Calculated properties

Calculations on the Mn-Fe compound MnFe (P4/mmm) with PBE (remark: doubtful) yield a mean atomic volume of 10.5 A^3/atom.
With PET-MAD-S 1.6 (machine-learned potential), we obtain for the (0001) face of hexagonal close-packed aluminium (4.7-Å-thick slab) a surface energy σ of 0.78 J/m². Experiment gives Al (fcc, Fm-3m) a mean surface energy of 1.14 J/m².
With PET-OMat-S (machine-learned potential), we obtain for Ti3W3Al2C4 (titanium tungsten aluminum carbide) (P-3m1) an elastic stiffness constant C44 of 133.8 GPa and a ν (Hill average) of 0.232.
With HSE06@PBE, we obtain for the (110) face of chalcopyrite silver gallium diselenide (8.6-Å-thick slab) a VBM depth below vacuum of 6.40 eV.
With LDA, we obtain for an ultrathin sheet of GaInSSe (P3m1) (2L) (remark: doubtful) a VBM depth below vacuum of 6.23 eV.
Calculations on the (11-20) surface of YSi2 (P6/mmm) (8.1 Å film) with PBE yield an E_vac − EF of 3.92 eV. As measured, YSi2 (phase not stated) has a work function of 3.2 eV (thermionic emission).
Calculations on the (010) face of sinoite (disilicon dinitride oxide) (11.1-Å-thick slab) with HSE06 yield a calculated smallest valence-to-conduction band gap at the same k-point of 4.582 eV.
With PBE, we obtain for RbKAl2F8 (rubidium potassium aluminum fluoride) (Cmmm) (remark: doubtful: it includes the strain energy of another functional's geometry) a ΔH_mix relative to KAlF4 (P4/mbm) and RbAlF4 (P4/mbm) of 1.164 meV per atom.
Calculations on HfSiC2 (P3m1) with LDA yield a Debye characteristic temperature from elastic data of 417.5 K.
Calculations on the (010) surface of ScAlN2 (C2/m) (6.0 Å film) with PBEsol yield a surface energy σ of 2.71 J/m².
Calculations on the (11-20) face of Zn5S3Se2 (R3m) (7.9-Å-thick slab) with PBE yield an average nearest-neighbor distance ⟨dNN⟩ of 2.334 Å, a z_max − z_min of the slab's atomic positions of 6.569 Å and a shortest interatomic distance d_min of 2.267 Å.
With PBEsol, we obtain for an ultrathin sheet of Al2TeSe (remark: doubtful) an electron affinity (EA) of 3.74 eV.